Calculated properties

In2Ga3P5 (space group Cm, #8), +2.4% uniaxial strain parallel to [010]
functional: r2SCAN
hole mass (harmonic mean over directions): 0.219 m_e
energy relative to the unstrained cell: 4.568 meV/atom
uniaxial stress, positive in tension: 2.746 GPa

CuFe2Si (space group Fm-3m, #225)
functional: RPA@PBEsol
remark: doubtful: it includes the strain energy of another functional's geometry
formation energy: -0.03 eV/atom

elemental sulfur (space group P2_1/c, #14), -2.4% uniaxial strain parallel to [001]
functional: rev-vdW-DF2
hole mass (harmonic mean over directions): 1.111 m_e
energy relative to the unstrained cell: 0.667 meV/atom
uniaxial stress, positive in tension: -0.299 GPa

In4Ga3AlAs8 (space group P-4m2, #115), -3% uniaxial strain parallel to [110]
functional: HSE06
calculated band gap: 0.81 eV